SnCdTe2 (P3m1), +3% biaxial strain in the (0001) plane, other dimensions held / HSE06 / computed electronic band gap 0.51 eV
Ba2 F1 Lu1 O3 (No. 129) / DSH (remark: doubtful: the k-points may have missed a band edge, or a crossing of bands) / computed electronic band gap 6.62 eV
NiAs-type AlP (P63/mmc), at 8 GPa / HSE06 / computed electronic band gap 0.00 eV [measured: AlP (zincblende, F-43m) at ambient pressure: band gap = 2.45 eV (298 K, indirect)]
Cu1 O1 Se1 Y1 (No. 129), P = 10 GPa / GGA-PBEsol / computed electronic band gap 1.75 eV [measured: Cu1 O1 Se1 Y1 (tetragonal, P4/nmm) at ambient pressure: optical gap = 2.58 eV (powder, direct, diffuse reflection)]